According to ωB97M-V//r²SCAN+rVV10, the reaction N-H* + TiCl4 → N-TiCl3* + HCl (first ligand exchange) on NH$_2$- and H-covered AlN(10-10), each outermost Al bearing one NH$_2$ and each outermost N one H (0.93 nm² cell) (remark: r2SCAN+rVV10 missed its lab check on barriers; other bonds change too) has a transition-state energy relative to the adsorbed state of 0.71 eV, an apparent activation energy (TS relative to the separated reactants) of -1.04 eV, a reverse barrier from the adsorbed products of 1.28 eV and an overall reaction barrier, maximum energy rise from any state to a subsequent state, including product desorption of 1.48 eV.
At the r²SCAN+rVV10 level, the reaction H* + H* → H2(g) (recombinative desorption) at two neighbouring atoms of a step's edge (Si-H and Si-H) on H-covered (000-1) surface of the 4H polytype of SiC, with bilayer steps (2.62 nm² cell) (remark: this method missed its lab check on barriers; a spin crossing wasn't calculated) shows a forward reaction barrier, E$_a$,fwd of 3.14 eV, a reverse barrier from the adsorbed products of 0.05 eV and an overall reaction barrier, maximum energy rise from any state to a subsequent state, including product desorption of 3.14 eV.
At the r²SCAN+rVV10 level, the reaction Ti(NMe2)4 → Ti(NMe2)3* + NMe2* (dissociative adsorption) on bare Si(100), with buckled dimers (p(2×2)) (1.18 nm² cell) (remark: this method missed its lab check on barriers; a lower path may exist; crowded by its periodic images) shows a transition-state energy relative to the adsorbed state of 0.20 eV, an apparent activation energy (TS relative to the separated reactants) of -3.29 eV and a ΔE‡_rev of 0.54 eV.
According to HSE06-D3(BJ)//r²SCAN+rVV10 with a ωB97M-V cluster correction, the reaction O-H* + Si2Cl6 → O-SiCl3* + SiHCl3 (first ligand exchange; SiCl3 = trichlorosilyl) on α-cristobalite SiO2(101) with 4.9 single silanols per nm² (1.63 nm² cell) (remark: r2SCAN+rVV10 missed its lab check on barriers; a higher saddle may lie on the way) has a transition-state energy above the adsorbed reactants of 1.49 eV, a ΔE‡ relative to separated reactants of 0.81 eV, a reverse barrier from the adsorbed products of 2.76 eV and an effective barrier with desorption included (largest climb from any state to a later one along the reaction path) of 1.49 eV.